Computed values

NaCdI3 [R-3], -1% biaxial strain in the (0001) plane by GLLB-SC (remark: doubtful) -> hole mass (harmonic mean over directions) 1.026 m_e